DFT results

InAl3As4 in P-43m, Ge substitutional on In (GeIn), alloy with ordered site occupancies / DFT-r2SCAN (remark: this charge state isn't settled) / nearest-neighbor Ge-As distance (charge state 0): 2.54 Å / magnitude of the Ge displacement from its lattice site for defect charge 0: 0.00 Å